Calculated properties

compound & space group & system & method & remark & result \\
\hline
HfSi2 & Cmcm & free-standing 1.82 nm thick (001) film, 10 atomic layers & PBEsol on rescaled r2SCAN geometries & not checked against measurements & per-atom excess energy E_exc vs. bulk (0 K) 0.184 eV per atom; (E − E_bulk)/A at 0 K (A the nominal surface area) 1.67 J/m^2 \\
ScAl & Pm-3m & free-standing 1.32 nm diameter [100] nanowire, 24 atoms per repeat, as Al12Sc12 & r²SCAN & not checked against measurements; magnetic here, unlike the bulk, perhaps spuriously & per-atom excess energy E_exc vs. bulk (0 K) 0.559 eV per atom; (E − E_bulk)/A at 0 K (A the nominal surface area) 1.54 J/m^2 \\
Pd2Al3 & #164 & freestanding [2-1-10]-oriented nanowire, 0.49 nm in diameter,, wire stoichiometry Al3Pd2, 5 atoms in the 1D unit cell & RPBE on rescaled r2SCAN geometries & not checked against measurements; partly reconstructed from the ideal cut & per-atom excess energy E_exc vs. bulk (0 K) 1.152 eV per atom; (E − E_bulk)/A at 0 K (A the nominal surface area) 1.38 J/m^2 \\
RhSi & #62 & freestanding (010) thin film (t = 0.93 nm), 6-layer slab & PBEsol on rescaled r2SCAN geometries & not checked against measurements & per-atom excess energy E_exc vs. bulk (0 K) 0.368 eV per atom; (E − E_bulk)/A at 0 K (A the nominal surface area) 2.02 J/m^2 \\
OsAl & #221 & freestanding [110]-oriented nanowire, 1.21 nm in diameter,, wire stoichiometry Al18Os18, 36 atoms in the 1D unit cell & PBEsol on rescaled r2SCAN geometries & not checked against measurements & per-atom excess energy E_exc vs. bulk (0 K) 0.852 eV per atom; (E − E_bulk)/A at 0 K (A the nominal surface area) 3.06 J/m^2 \\
ZrN & #225 & freestanding [100]-oriented nanowire, 0.45 nm in diameter,, wire stoichiometry Zr3N3, 6 atoms in the 1D unit cell & RPBE on rescaled r2SCAN geometries & not checked against measurements; run without spin, though it may be magnetic & per-atom excess energy E_exc vs. bulk (0 K) 1.329 eV per atom; (E − E_bulk)/A at 0 K (A the nominal surface area) 1.95 J/m^2 \\
TaC & #225 & freestanding (100) thin film (t = 1.79 nm), 8-layer slab & PBEsol on rescaled r2SCAN geometries & not checked against measurements & per-atom excess energy E_exc vs. bulk (0 K) 0.139 eV per atom; (E − E_bulk)/A at 0 K (A the nominal surface area) 1.80 J/m^2 \\
Mo3Si & #223 & freestanding [110]-oriented nanowire, 0.64 nm in diameter,, wire stoichiometry Mo11Si4, 15 atoms in the 1D unit cell & PBEsol on rescaled r2SCAN geometries & not checked against measurements & formation energy per atom relative to the bulk compound at 0 K (chemical potential of excess atoms taken from silicon in the diamond structure) 1.789 eV per atom; E_excess/A_nominal at 0 K (surplus atoms vs. diamond Si) 3.15 J/m^2 \\
OsSi & Pm-3m & free-standing 0.47 nm diameter [100] nanowire, 4 atoms per repeat, as Os2Si2 & RPBE on rescaled r2SCAN geometries & not checked against measurements; run without spin, though it may be magnetic & per-atom excess energy E_exc vs. bulk (0 K) 1.716 eV per atom; (E − E_bulk)/A at 0 K (A the nominal surface area) 2.49 J/m^2 \\
TiSi2 & #63 & freestanding [100]-oriented nanowire, 0.78 nm in diameter,, wire stoichiometry Ti4Si8, 12 atoms in the 1D unit cell & RPBE on rescaled r2SCAN geometries & not checked against measurements & per-atom excess energy E_exc vs. bulk (0 K) 0.836 eV per atom; (E − E_bulk)/A at 0 K (A the nominal surface area) 1.81 J/m^2 \\
Ni2Al3 & P-3m1 & free-standing 1.4 nm thick (11-20) film, 7 atomic layers & RPBE on rescaled r2SCAN geometries & not checked against measurements & per-atom excess energy E_exc vs. bulk (0 K) 0.190 eV per atom; (E − E_bulk)/A at 0 K (A the nominal surface area) 1.53 J/m^2 \\
TiSi & Pnma & free-standing 1.02 nm diameter [010] nanowire, 20 atoms per repeat, as Ti10Si10 & r²SCAN & not checked against measurements; magnetic here, unlike the bulk, perhaps spuriously & per-atom excess energy E_exc vs. bulk (0 K) 0.888 eV per atom; (E − E_bulk)/A at 0 K (A the nominal surface area) 2.45 J/m^2 \\
Cu2Al3 & #164 & freestanding [0001]-oriented nanowire, 0.61 nm in diameter,, wire stoichiometry Al6Cu4, 10 atoms in the 1D unit cell & PBEsol on rescaled r2SCAN geometries & not checked against measurements; partly reconstructed from the ideal cut & per-atom excess energy E_exc vs. bulk (0 K) 0.928 eV per atom; (E − E_bulk)/A at 0 K (A the nominal surface area) 1.56 J/m^2 \\
TiAl & #123 & freestanding (110) thin film (t = 2.95 nm), 21 atomic layers thick, Al-terminated on both sides, indices refer to the four-atom unit cell & RPBE on rescaled r2SCAN geometries & not checked against measurements & energy ΔE above the bulk crystal at T = 0 K with Al metal as the reservoir for atoms in excess of stoichiometry 0.080 eV per atom; surface energy per nominal area at 0 K (excess atoms referenced to Al metal) 1.15 J/m^2 \\
Al3Ti & #139 & freestanding [110]-oriented nanowire, 0.47 nm in diameter,, D0₂₂ structure, 6 atoms per repeat, Al4Ti2 & r²SCAN & not checked against measurements; partly reconstructed from the ideal cut; magnetic here, unlike the bulk, perhaps spuriously & energy ΔE above the bulk crystal at T = 0 K with Ti metal as the reservoir for atoms in excess of stoichiometry 1.571 eV per atom; surface energy per nominal area at 0 K (excess atoms referenced to Ti metal) 1.89 J/m^2 \\
Nb3Al & #223 & freestanding (111) thin film (t = 0.64 nm), 9-layer slab, Al-terminated on both sides & RPBE on rescaled r2SCAN geometries & not checked against measurements & energy ΔE above the bulk crystal at T = 0 K with Al metal as the reservoir for atoms in excess of stoichiometry 0.601 eV per atom; surface energy per nominal area at 0 K (excess atoms referenced to Al metal) 1.72 J/m^2 \\